DFT results

Formula, Symmetry, Method, Remark, Magnetic moment [μB per atom]
CuMn6GeN2, No. 123, DFT-r2SCAN, the magnetic order is undecided, 0.0
thulium ruthenium phosphide TmRuP, No. 62, DFT-r2SCAN, 4f moments left out, 0.0
gallium aluminum phosphide GaAlP2, No. 160, r2SCAN+rVV10, -, 0.0
manganese iron germanide Mn2Fe3Ge, No. 141, DFT-r2SCAN, -, 2.4
Hg3AsO7B, No. 33, DFT-r2SCAN, -, 0.0
calcium cobalt oxide CaCo4O8, No. 12, r2SCAN+U, -, 0.0
CaTa11N12, R32, DFT-r2SCAN, the magnetic order is undecided, 0.1
Ca7Ce8Re8InH48, F-43m, DFT-r2SCAN, the magnetic order is undecided, 0.1